Computed values

Ge_Zr–Nb_Zr in m-ZrO₂ (charge 0, spin 1/2, about C1 symmetry, nucleus: Zr with 7 O at 2.05 to 2.28 Å, 3.65 Å from the atom with the most spin) was studied in HSE (remark: hardly checked against measurements for such a metal; this charge is never the stable one; the isotropic part lacks core polarization), where its axial ⁹¹Zr hyperfine coupling b (A∥ = a + 2b) equals -1.44 MHz. Within DD-PBE0 on HSE06 geometries, Mg on Hf's site next to a vacancy of O in HfZrO4 (Pc) (polar orthorhombic phase, Hf and Zr in alternate (001) planes, charge +1, spin 1/2, on the O site with 2 Hf and 1 Zr at a mean 2.11 Å, about C1 symmetry, nucleus: Zr with 7 O at 2.10 to 2.22 Å, 2.15 Å from the atom with the most spin) (remark: this charge is never the stable one; the isotropic part lacks core polarization) is found to have an axial ⁹¹Zr hyperfine coupling b (A∥ = a + 2b) of 0.52 MHz.